DFT results

Formula; Case; Theory; Remark; q(EF = E_VBM), 4H-SiC [e]; Most stable charge state when EF lies at the CBM of 4H-SiC [e]
vacancy on an O site near the interface of SiO2 with polar-face 4H-SiC (structure model 3); 5.3 Å from interface 1 on the amorphous SiO2 side, Si-face (0001) 4H-SiC/SiO2 interface, bonded to 2 Si atoms; TASK; "one site in one model; shallow levels aren't counted"; 2; 0.00